Simulation summary

bcc W(111)/tetragonal AlGaAs2(100) [zincblende (110)] interface, fit 4 / r2SCAN+rVV10 with HSE06 band edges (remark: this method failed a lab check: a barrier's change between two metals on one substrate) / barrier height ΦBn: 0.704 eV / barrier height ΦBp: 1.05 eV
hexagonal Ta5N6(0001)/cubic GaSb(111)A interface / r2SCAN+rVV10 with HSE06 band edges (remark: this method failed a lab check: a barrier's change between two metals on one substrate) / barrier height ΦBn: 0.305 eV / barrier height ΦBp: 0.310 eV
Im-3m Nb(110) on C2/c Ta2O5(100) / r2SCAN+rVV10 with HSE06 band edges (remark: this method failed a lab check: a barrier's change between two metals on one substrate) / barrier height ΦBn: 0.829 eV / barrier height ΦBp: 3.86 eV
fluorite-type PtIn2(110)/tetragonal Ba2ZnN2(110) interface / r2SCAN+rVV10 with HSE06 band edges (remark: this method failed a lab check: a barrier's change between two metals on one substrate) / barrier height ΦBn: 0.0752 eV / barrier height ΦBp: 1.11 eV
cubic NiAl(110)/rocksaline MgMoN2(10-12) interface / r2SCAN+rVV10 with HSE06 band edges (remark: this method failed a lab check: a barrier's change between two metals on one substrate) / barrier height ΦBn: 1.13 eV / barrier height ΦBp: 0.148 eV
α-Ti3SiC2(0001)/6H SiC(0001)B interface / r2SCAN+rVV10 with HSE06 band edges (remark: this method failed a lab check: a barrier's change between two metals on one substrate) / barrier height ΦBn: 0.518 eV / barrier height ΦBp: 2.40 eV
fcc Au(110)/chalcopyrite CuAlTe2(110) interface / r2SCAN+rVV10 with HSE06 band edges (remark: this method failed a lab check: a barrier's change between two metals on one substrate) / barrier height ΦBn: 1.49 eV / barrier height ΦBp: 0.624 eV
fcc Ag(111)/rock-salt NaH(100) interface / r2SCAN+rVV10 with HSE06 band edges (remark: this method failed a lab check: a barrier's change between two metals on one substrate) / barrier height ΦBn: 2.08 eV / barrier height ΦBp: 2.81 eV
I4/mmm In(110) on P63/mmc MnTe(10-10) / r2SCAN+rVV10 with HSE06 band edges (remark: this method failed a lab check: a barrier's change between two metals on one substrate) / barrier height ΦBn: 0.609 eV / barrier height ΦBp: 0.456 eV
cubic LaNi2(110)/trigonal GeO2(10-11) interface / r2SCAN+rVV10 with HSE06 band edges (remark: this method failed a lab check: a barrier's change between two metals on one substrate) / barrier height ΦBn: 0.270 eV / barrier height ΦBp: 5.16 eV
cubic LaZn(110)/tetragonal Ba2HfS4(001) interface / r2SCAN+rVV10 with HSE06 band edges (remark: this method failed a lab check: a barrier's change between two metals on one substrate) / barrier height ΦBn: -0.776 eV / barrier height ΦBp: 2.40 eV
ZrN(100)–single-layer ZrS2 interface / r2SCAN+rVV10 with HSE06 band edges (remark: this method failed a lab check: a barrier's change between two contacts, against spectra) / barrier height ΦBn: 0.301 eV / barrier height ΦBp: 1.69 eV
Fm-3m Al(111) on Pmn21 AgCu2PS4(010) / r2SCAN+rVV10 with HSE06 band edges (remark: this method failed a lab check: a barrier's change between two metals on one substrate) / barrier height ΦBn: 1.18 eV / barrier height ΦBp: 1.31 eV
tetragonal MoSi2(101)/cubic CdSe(110) interface / r2SCAN+rVV10 with HSE06 band edges (remark: this method failed a lab check: a barrier's change between two metals on one substrate) / barrier height ΦBn: -0.374 eV / barrier height ΦBp: 1.76 eV
bcc Nb(110)/wurtz-stannite Cu2ZnSiS4(010) interface / r2SCAN+rVV10 with HSE06 band edges (remark: this method failed a lab check: a barrier's change between two metals on one substrate) / barrier height ΦBn: 1.40 eV / barrier height ΦBp: 1.30 eV
BP(001) contacted by NbSi2 / r2SCAN with HSE06 band edges (remark: this method failed a lab check: a barrier's change between two contacts on one III–V crystal; this method failed a lab check: a barrier's change between two nitrides or other such compounds on Si or Ge) / barrier height ΦBn: 1.21 eV / barrier height ΦBp: 0.738 eV